Calculated properties

| Formula | System | Functional | Remark | IAO partial charge on Si in the ground state [e] |
|---|---|---|---|---|
| nitrided SiO2/Si(110) | Si atom (bonded to 3 Si at 2.34 to 2.37 Å; 0.0 Å from the defect's centre; 0.4 Å into the Si from the interface) at a Si dangling bond (backed by three Si, a centre of the Pb family) (charge -1; 0.4 Å into the Si from the interface) in a stack | DFT-HSE06 | one small model of the interface | -0.34 |